First-principles data

1. Sr4BaTe5 (I4/mmm): r2SCAN meta-GGA ΔHf -2.05 eV per atom
2. VTi₂Si₃ (Amm2, No. 38): DFT-LDA ΔHf -0.54 eV per atom
3. Al₄SbBi₃ (P4̄3m, No. 215): AM05 ΔHf 0.07 eV per atom
4. MoSiGe (P3₂12, No. 153): BEEF-vdW ΔHf -0.22 eV per atom
5. SnGe₇ (R3, No. 146): WC (remark: doubtful: it includes the strain energy of another functional's geometry) ΔHf 0.12 eV per atom
6. Mo₄B₂SnGe (P6̄m2, No. 187): GGA-PBEsol ΔHf -0.23 eV per atom
7. B₄N₃P (Pm, No. 6): GGA-PBEsol ΔHf -0.65 eV per atom
8. Cd₆MgSe₆Te (R3m, No. 160): r2SCAN meta-GGA ΔHf -0.81 eV per atom
9. AlGaS₃ (R32, No. 155): HSE06 hybrid DFT (remark: doubtful: it includes the strain energy of another functional's geometry) ΔHf -0.86 eV per atom
10. Fe₇ZnN₂ (I4/mmm, No. 139): rev-vdW-DF2 (remark: doubtful: it includes the strain energy of another functional's geometry) ΔHf 0.01 eV per atom
11. NaAgCaPbCl6 (R3): PBEsol+D3(BJ) (remark: doubtful: it includes the strain energy of another functional's geometry) ΔHf -1.58 eV per atom
12. BiIn₄ (P3̄m1, No. 164): PET-OMat-S (machine-learned potential) ΔHf 0.01 eV per atom
13. NaMgP (P4/nmm): GGA-PBEsol ΔHf -0.61 eV per atom
14. Hf₃C₂N (P3̄m1, No. 164): MS-B86bl ΔHf -1.28 eV per atom
15. tungsten trisulfide (WS₃) (Im3̄, No. 204): GGA-PBEsol ΔHf -0.41 eV per atom
16. Mo₂ZrSe₈ (P3̄m1, No. 164): MS1 (remark: doubtful: it includes the strain energy of another functional's geometry) ΔHf -0.21 eV per atom
17. Zr₃HfO₈ (P2/m, No. 10): GAM ΔHf -2.99 eV per atom
18. AuNi₄Zr (F4̄3m, No. 216): PET-OMat-S (machine-learned potential) ΔHf -0.44 eV per atom
19. Bi₄SnS₇ (P3̄m1, No. 164): HSE06 hybrid DFT (remark: doubtful: it includes the strain energy of another functional's geometry) ΔHf -0.33 eV per atom
20. TiAg2 (P6/mmm): AM05 (remark: doubtful: it includes the strain energy of another functional's geometry) ΔHf 0.06 eV per atom
21. Sb₄Te₄SeS₃ (P1, No. 1): HSE06 hybrid DFT (remark: doubtful: this method may have relaxed the cell to another structure than the given one) ΔHf -0.13 eV per atom
22. Pd2InAl (P4/mmm): N12 ΔHf -0.71 eV per atom
23. MgY3C (Pm-3m): DFT-LDA ΔHf -0.23 eV per atom
24. sodium bismuth sulfide (NaBiS₂) (R3̄m, No. 166): r2SCAN meta-GGA ΔHf -0.64 eV per atom